Computed values

| compound | symmetry | system | functional | remark | Na 1s BE shift referenced to the Na_i defect with charge +1 [eV] | Na 1s BE shift due to initial-state effects, relative to the Na_i defect at q = +1 [eV] | Na 1s XPS shift due to final-state effects (referenced to interstitial sodium in the +1 charge state) [eV] |
|---|---|---|---|---|---|---|---|
| diamond cubic Si | Fd-3m | Sn on Si's site next to interstitial Na, charge +1, atom: Na with 9 Si at 2.51 to 2.80 Å and 1 Sn at 2.83 Å, part of the defect | r2SCAN ΔSCF | such values missed their lab check, which had only other elements; one k-point can split like atoms by about 0.3 eV | 0.02 | 0.01 | 0.01 |